## NbMoS2Se2 (#156)
DFT-PBE results
remark: doubtful: it includes the strain energy of another functional's geometry
formation enthalpy: -0.8 eV atom⁻¹

## Mg2Cd3O5 (Imm2)
SevenNet-0 (machine-learned potential) results
formation enthalpy: -1.7 eV atom⁻¹